Crystal; Symmetry; System; Theory; Electron effective mass m* [m_0]
BaSnScNbO6; No. 160; -; HSE06 hybrid DFT; 0.87
W2SnS5Te; Cm; -; HLE17; 2.01
ordered AlP0.2As0.6Sb0.2; No. 21; C2-ordered, unlike-pair fraction 40%; AK13; 0.40
ordered Ca0.5Sr0.5S0.5Te0.5; No. 160; -; DFT (PBEsol); 0.37
3R-copper(I) aluminate; -; uniaxial [0001] strain of -2%; LAK; 0.75
As4SO7; P-1; at 3 GPa; rev-vdW-DF2; 1.55
YScOS2; No. 129; -; MS0; 0.48
C14H14N4O6; No. 2; -; MS0; 4.63